{"compound": "Nb6NiGa2", "space_group": "P-62m", "method": "r²SCAN", "mean Nb Bader volume [Å³]": 16.5, "mean Ni Bader volume [Å³]": 15.7, "mean Ga Bader volume [Å³]": 18.0}
{"compound": "La2AlSn", "space_group": "Amm2", "method": "r²SCAN", "La-site μ_spin magnitude (incl. SOC) [μ_B]": 0.18, "total spin magnetization with SOC [μB per formula unit]": 1.03}
{"compound": "ordered Sr0.5Ca0.5SO4", "space_group": "P-3m1, #164", "method": "r²SCAN", "E_hull [meV/atom]": 48, "cohesive energy [eV/atom]": 5.07, "crystal density [g/cm^3]": 2.99}
{"compound": "SrMg3Au2", "space_group": "P6/mmm", "method": "r²SCAN", "cell volume per atom [Å3/atom]": 23.2}